Calculated properties

Calculations on La2MnO6 in C2/c (at 300 K) with r2SCAN+U yield a cubic anharmonic force as a percentage of the harmonic force at classical thermal displacements of 15, a percentage of the inverse lifetime of heat-carrying phonons due to four-phonon collisions of 15 and a coherences' conductivity κ$_C$ as a percentage of total lattice thermal conductivity of 11.

With r²SCAN, we obtain for AgKO in I4/mmm (at 300 kelvin) a phonon frequency below which 50% of the heat is carried of 36 cm-1 and a phonon frequency below which 90% of the heat is carried of 95 cm-1.